Calculated properties

Q: What does GGA-PBEsol give for FeO<sub>6</sub>OsSr (P312, trigonal) (remark: doubtful)?
A: The B<sub>0</sub> is 108 GPa.

Task: estimate the PET-OMat-S (machine-learned potential) result for AlSSbZn (R3m, rhombohedral).
Answer: B<sub>0</sub> 50 GPa

Task: estimate the HSE result for AuF<sub>5</sub>Sr (P-1, triclinic).
Answer: B<sub>0</sub> 17 GPa

Task: estimate the r²SCAN result for BiF<sub>6</sub>Ga (R-3, rhombohedral).
Answer: B<sub>0</sub> 20 GPa